First-principles data

Zn2LaMg2, (100)-oriented film, about 9 Å thick (on the ordered crystal's own axes), with Ce for the outermost La / LDA+SOC / N(E) within ~0.2 eV of EF 1.734 states/eV per atom / largest single-site spin moment (m_max) 0.875 Bohr magnetons / largest absolute orbital contribution to an atom's magnetic moment 1.282 Bohr magnetons
(10-10)-oriented RhBa2 surface [P-3m1], 15.4 Å film / mBEEF / N(E) within ~0.2 eV of EF 0.723 states/eV per atom